Computed values

compound  space group  method  electronic DOS in a window of about ±0.4 eV centered on the Fermi energy [states/eV per atom]
Pb3Zn2HgTe6  C2/m  HSEsol  0.148